formula	space group	system	observed	functional	result
MoO3-II	P21/m	-	MoO3 (molybdite, Pnma): density 4.71 g/cm³ (299 K, X-ray density)	r2SCAN+D4	density 4.76 g/cm³; energy above competing phases 26 meV/atom
Ca2Th4P5	P-3m1	wavelength: 555, thickness: 200	-	PBEsol	contrast of the reflectance between polarisations at 555 nm 3 points
Ge1 S1 Se1 Sn1(011̄5) surface	R3m	-	-	r2SCAN+rVV10	surface energy 0.36 J/m²
I2 O1 Th1	P6₃/mmc	-	-	HSE06+D3	net moment 0.00 μB per atom
Bi2 Mn1 O4	Imm2	-	-	r2SCAN+U	shear modulus 34 GPa; Young's modulus 87 GPa
Pb2 Po1 Te1	I4₁/amd	-	-	r2SCAN+rVV10	net moment 0.00 μB per atom
CuAu I	-	-	CuAu (fcc, Fm-3m): Young's modulus 102.97 GPa (polycrystal)	r2SCAN+rVV10	shear modulus 29 GPa; Young's modulus 83 GPa
MnAg2	P4/nmm	-	-	r2SCAN	net moment 0.00 μB per atom